Calculated properties

crystal & space group & system & functional & remark & result \\
\hline
NaCl-type lanthanum monoantimonide & - & electrons as charge carriers & HSE06 with spin–orbit coupling & - & thermoelectric power (TEP) at 900 K with doping of 1e+18 per cubic centimetre -25 μV K⁻¹; thermoelectric power (TEP) at 900 K with doping of 1e+19 per cubic centimetre -26 μV K⁻¹; thermoelectric power (TEP) at 900 K with doping of 1e+20 per cubic centimetre -32 μV K⁻¹; thermoelectric power (TEP) at 900 K with doping of 1e+21 per cubic centimetre -47 μV K⁻¹ \\
Cl$_{4}$GdLi & I4$_{1}$/a & - & r²SCAN and HSE06 & - & electronic contribution to the dielectric constant 3.18; ionic dielectric constant 6.12; optical refractive index 1.78; linear birefringence 0.040; reflectance in the transparent region below the gap 0.079; electronic polarizability volume 13.9 Å³ per formula unit \\
monoclinic ordered Rb0.5Li0.5F & C2/c, monoclinic & - & r2SCAN & without LO-TO splitting & top zone-centre optical mode 621 cm⁻¹ \\
ilmenite-type ZnGeO3 & R-3 & holes & HSE06 with spin–orbit coupling & - & thermoelectric power (TEP) at 600 K with doping of 1e+18 per cubic centimetre 874 μV K⁻¹; thermoelectric power (TEP) at 600 K with doping of 1e+19 per cubic centimetre 675 μV K⁻¹; thermoelectric power (TEP) at 600 K with doping of 1e+20 per cubic centimetre 477 μV K⁻¹; thermoelectric power (TEP) at 600 K with doping of 1e+21 per cubic centimetre 281 μV K⁻¹ \\